First-principles data

YInGa2N4 (Pmmm) by PET-MAD-S 1.6 (machine-learned potential) => lowest zone-center optical phonon frequency (negative if imaginary) -230.3 cm-1
monoclinic InNbO$_{2}$S$_{2}$ (P2$_{1}$, #4) by GGA-PBEsol (remark: without LO-TO splitting) => top zone-centre optical mode 712 cm-1
MgCo3O4 (Pm) by PET-OMat-S (machine-learned potential) (remark: without LO-TO splitting) => top zone-centre optical mode 517 cm-1
Ti2V2Si3Pd (Pmmm) by GGA-PBEsol => average volume per atom 13.5 Å^3/atom
orthorhombic Eu$_{12}$Rh$_{5}$Sb (Immm, #71) by PBE+U => maximum local spin moment 6.810 Bohr magnetons
monoclinic GeSi (C2/c, #15), at 1 GPa by GGA-PBE => hole effective mass (harmonic mean over directions) 0.143 m_e
orthorhombic AsB$_{3}$Sb$_{2}$ (Imm2, #44) by rev-vdW-DF2 => hole effective mass (harmonic mean over directions) 0.223 m_e
SnMoSe4 (P2/m), on the lattice of SnMoS4 by r2SCAN+rVV10 => theoretical band gap 0.00 eV